DFT results

BeGeSb2 (space group I-42d), (101) surface, ending in half a plane of Sb over Be; r2SCAN+rVV10; Δz of surface Sb (positive away from the slab center): -0.11 Å